Q: What does hybrid DFT (HSE06) give for AuCa2 (Cmce)?
A: The density of states within about 0.2 eV of the Fermi energy is 0.614 states/eV per atom.

Task: estimate the DFT (PBEsol) result for Mo3TaTi2 (Cmmm) (uniaxially strained by +1% along [100]) (remark: without LO-TO splitting).
Answer: highest-frequency Γ mode without LO–TO splitting 259 cm^-1

Task: estimate the hybrid DFT (HSE06) result for Ti2IrB2 (P4/mbm).
Answer: calculated band gap Eg 0.00 eV

Task: estimate the DFT (LDA) result for L12 PtNi3 (Pm-3m) (+1% biaxial strain in the (110) plane).
Answer: net magnetic moment μ 0.48 μ_B/atom
When unstrained PtNi3 (Cu3Au type, Pm-3m) is measured, the saturation moment per atom is 0.415 μB (0 K, ordered state).